Computed values

formula	theory	remark	high-frequency dielectric constant ε∞	static dielectric constant
amorphous Si oxynitride with 51% N	r2SCAN+rVV10	a learned potential made the glass	3.15	6.27